{"formula": "AlF₃ adsorbate on Rh(211)", "xc": "rev-vdW-DF2", "d(Al_ads–Rh_surf), shortest [Å]": 2.53, "d(F_ads–Rh_surf), shortest [Å]": 2.30, "longest Al-F bond length in the adsorbate [Å]": 1.73}
{"formula": "Al(CH3CH(CH2)CH3)(Me-amd) adsorbed on Al/Rh-terminated RhAl(110)", "case": "Me-amd: N,N'-dimethylacetamidinate", "xc": "rev-vdW-DF2", "d(Al_ads–Rh_surf), shortest [Å]": 2.43, "shortest Al(adsorbate)–Al(surface) bond length [Å]": 2.93, "d(N_ads–Al_surf), shortest [Å]": 2.20, "longest Al-C bond length in the adsorbate [Å]": 2.44, "maximum C–C bond distance in the adsorbate [Å]": 1.53, "longest Al-N bond length in the adsorbate [Å]": 2.05}